First-principles data

MgMn2NAs (Cmcm, No. 63) by r2SCAN (remark: doubtful: a missing or small moment may come from starting with too little spin, or none) -> theoretical VBM–CBM gap 0.00 eV
Sr2BiSb2 (Immm), on the lattice of Ba2BiSb2 by HSE06 -> theoretical VBM–CBM gap 0.00 eV